DFT results

1. single Nb atom on freestanding 1H-WS$_{2}$ monolayer with an S divacancy formed by removing the top and bottom S atoms of one column: RPBE on r2SCAN+rVV10 geometries (remark: the same calculation in r2SCAN+rVV10 missed its lab check) binding energy (at its deepest site, against the free atom, positive if bound) 4.23 eV, energy relative to the free atom (at the transition state for passing through) 0.23 eV, energy relative to an adatom on the pristine sheet (at its deepest site) -2.64 eV, energy relative to an adatom on the pristine sheet (at the transition state for passing through) 1.82 eV
2. one Mo atom adsorbed on 2% biaxially tensile-strained free-standing monolayer h-BN with a single B vacancy: HSE06+rVV10 on r2SCAN+rVV10 geometries (remark: the same calculation in r2SCAN+rVV10 missed its lab check) binding energy (at its deepest site, against the free atom, positive if bound) 9.58 eV, energy relative to the free atom (at the transition state for passing through) -7.92 eV, energy relative to an adatom on the pristine sheet (at its deepest site) -9.34 eV, energy relative to an adatom on the pristine sheet (at the transition state for passing through) -7.68 eV
3. single Ir atom on suspended single-layer 1T-ZrS$_{2}$ with one V_S in the top face: r2SCAN+rVV10 (remark: this method missed its lab check) binding energy (at its deepest site, against the free atom, positive if bound) 6.63 eV, energy relative to the free atom (at the transition state for passing through) -4.70 eV, energy relative to bulk Ir (at its deepest site) 0.95 eV, energy relative to bulk Ir (at the transition state for passing through) 2.89 eV, energy relative to an adatom on the pristine sheet (at its deepest site) -1.38 eV, energy relative to an adatom on the pristine sheet (at the transition state for passing through) 0.56 eV
4. aluminum (Al) in Fm$\bar{3}$m, pair of Cu atoms, each substituting for Al,, 108-site supercell, 2.89 Å apart, on lattice sites 2.82 Å apart, sharing 4 host neighbours: PBEsol on rescaled r2SCAN geometries (remark: the same calculation in r2SCAN missed its lab check on indium's pairs in Cu and Ag; takes r2SCAN's k-mesh correction, which is too large for this functional; may not be converged with the k-mesh) binding energy (positive if they attract) 0.068 eV